Computed values

When Li2O (space group Pnma) (ε_biax = -3% in the (100) plane) is calculated with hybrid DFT (HSE06), the lattice parameter along the a axis is 5.102 Å, the lattice parameter b is 2.993 Å, the lattice parameter c is 5.640 Å, the crystal density is 2.305 g/cm³, the mean nearest-neighbour distance is 1.903 Å and the shortest bond length from Li to its first coordination sphere is 1.881 Å. When unstrained Li2O (Fm-3m) is measured, the density is 2013 kg/m³ (298 K).
We ran DFT (PBEsol) on Hg2Zn5O7 (space group I-4m2) and found that its volume per atom is 13.1 Å^3/atom.